First-principles data

Formula; Symmetry; System; Method; Remark; Result
HfTi₂N₃; P1̄, No. 2; neutral Ti vacancy (V_Ti) (site 2 of 2), vs. pure elements, 24 atoms/cell; HSE06; doubtful: it includes the strain energy of another functional's geometry; E_form 2.99 eV
La₂ZnVO₆ (112̄0); R3̄, No. 148; 8.4-Å-thick slab; r²SCAN; -; calculated energy band gap 0.83 eV
Ca4PdO6; R-3c; K substituting for Ca (6-fold site), 1 in 16; r²SCAN+D3(BJ); -; "calculated largest Eg near the Fermi energy 2.190 eV; calculated E_LUMO − E_HOMO 0.000 eV"
Ag3Hg; Pm-3m; Al substituting for Hg, 1 in 8; r²SCAN; -; density of states within about 0.4 eV of the Fermi energy 0.262 states/eV per atom
Mn2CoO6; -; sheet; r²SCAN; -; electron affinity χ 7.61 eV
FeNi₂; -; (001) film, t ≈ 9 Å, outermost Fe atoms replaced with Mn; PBEsol; -; net spin moment 1.47 Bohr magnetons per atom
VPt₄SSe₉; P3m1, No. 156; neutral Pt vacancy (Vac_Pt) (site 3 of 4), vs. pure elements, 45 atoms/cell; rMS-RPBEl; doubtful: it includes the strain energy of another functional's geometry; E_form 3.02 eV
monoclinic barium bismuth oxide; C2/m, No. 12; Ag on the Bi site (Ag_Bi) (site 1 of 2), 1 of 6 replaced; HSE06; doubtful: it includes the strain energy of another functional's geometry; substitution energy 3.13 eV
InAl5AsSb5; P3m1; Pb substituting for Al (site 1 of 5), 1 in 20; AM05; doubtful; "total spin magnetic moment of the cell 0.493 μ_B; maximum site-projected spin moment 0.074 μ_B"
Ga₂GeO₅; Pnnm, No. 58; W on the Ge site (W_Ge), 1 of 4 replaced; optPBE-vdW; doubtful: the moment doesn't fit the electron count, so bands are partly filled on this k-mesh; "total spin magnetic moment of the cell 1.887 μ_B; maximum site-projected spin moment 1.322 μ_B"
Ba2Au; I4/mcm; (100) surface, 7.8 Å film; HSE06; -; density of states within about 0.2 eV of the Fermi energy 0.668 states/eV per atom
Sr₂B₂S₅; P1, No. 1; Ag on the Sr site (Ag_Sr) (8-fold site), 1 of 8 replaced; DD-r²SCANH; -; "calculated largest Eg near the Fermi energy 2.658 eV; calculated E_LUMO − E_HOMO 1.820 eV; total spin magnetic moment of the cell 1 μ_B; maximum site-projected spin moment 0.222 μ_B"
Zr₂Ti₂C₃N; R3̄m, No. 166; -; PET-OMAD-S (machine-learned potential); -; "C44 178.9 GPa; νH 0.208; vL (polycrystal) 8.624 km/s; polycrystalline shear wave velocity 5.236 km/s; ΘD (elastic) 771.3 K"
Li₂BaSrSb₂ (112̄0); P3̄m1, No. 164; 7.2-Å-thick slab; PBEsol; -; specific surface energy 0.70 J/m^2
Ti3RuPd4; P4/mmm; Pt substituting for Pd (next to 8 Pd, 1 Ru and 5 Ti), 1 in 16; HSE06; -; substitution energy -0.51 eV
Zr₂NbIn; -; (110) film, t ≈ 12 Å, outermost In atoms replaced with Sn; PBEsol; -; electron work function 4.34 eV
WCo₂Ni (1 0 0); I4/mmm, No. 139; 3.6-Å-thick slab; HSE06; -; density of states within about 0.2 eV of the Fermi energy 0.688 states/eV per atom
Ag2PbSnCl6; R3; -; PBEsol; -; "lattice constant a 7.109 Å; c-axis length 18.29 Å"
NaPt₃O₄; Pm3̄n, No. 223; N on the O site (N_O), 1 of 16 replaced; r²SCAN+D3(BJ)-ATM; -; density of states within about 0.4 eV of the Fermi energy 0.237 states/eV per atom
SrGa2Al; Pnma; (110) surface, 9.1 Å film; LDA; -; density of states within about 0.2 eV of the Fermi energy 0.464 states/eV per atom
Mn₂Au₃Al (1 1 0); P4mm, No. 99; 4.8-Å-thick slab; HSE06; doubtful; "density of states within about 0.2 eV of the Fermi energy 0.317 states/eV per atom; spin polarization ratio near the Fermi energy -9.24 %"
Cd₅S₃Se₂ (1 0 0); Imm2, No. 44; 8.4-Å-thick slab; r²SCAN; -; ionization potential 6.15 eV
Sr₃Cu₂O₅; Immm, No. 71; -; PBEsol; -; frequency of the lowest Γ-point optical mode (negative values denote imaginary frequencies) 85.02 cm⁻¹
CaCuBi2; P4/nmm; -; r²SCAN+SOC; doubtful; density of states within about 0.4 eV of the Fermi energy 0.409 states/eV per atom
HfTa₂MoC₄; C2/m, No. 12; -; PET-OMAD-S (machine-learned potential); -; frequency of the lowest Γ-point optical mode (negative values denote imaginary frequencies) -72.53 cm⁻¹
TiCl3; C2/c; sheet, 2 layers; HSE12s; -; net spin moment 0.25 Bohr magnetons per atom
ZrGe₂O₆ (112̄0); P3̄1m, No. 162; 9.8-Å-thick slab; HSEsol; -; calculated energy band gap 5.37 eV
Ba3CaTe4; P2/c; -; PET-MAD-S 1.6 (machine-learned potential); -; "Voigt–Reuss–Hill shear modulus 18.79 GPa; VRH Young's modulus 47.38 GPa; νH 0.260"
Fr₂NaTlCl₆; Fm3̄m, No. 225; Br on the Cl site (Br_Cl), doped with 4.17% bromine; HSE06; -; "calculated largest Eg near the Fermi energy 3.000 eV; calculated E_LUMO − E_HOMO 3.000 eV"
Sc5SnBi4; I4/m; Pb substituting for Bi, 1 in 12; r²SCAN; -; substitution energy 1.07 eV
K2Li2HfSe4; C2/m; (010) surface, 6.0 Å film; HSE06; -; "average nearest-neighbor distance 2.655 Å; slab thickness between the outermost nuclei 6.680 Å; closest atom–atom distance 2.417 Å"
Mg₃Ga; -; (111) film, t ≈ 12 Å, outermost Ga atoms replaced with Y; PBEsol; -; "average nearest-neighbor distance 3.014 Å; thickness t measured between outermost atomic centres 11.24 Å; shortest interatomic distance between a substituted site and the remainder of the film 3.120 Å"